First-principles data

Se2Te (space group C2) / HSE06+D3(BJ) / average volume per atom: 26.7 A^3/atom
C7Ge (space group P-43m) / PET-OMat-S (machine-learned potential) / average volume per atom: 7.2 A^3/atom
ordered SnSe1.25S0.75 (space group Cm) / mBEEF / average volume per atom: 26.2 A^3/atom
LaAuGa2 intermetallic (space group R-3m) / HSE03 / average volume per atom: 22.4 A^3/atom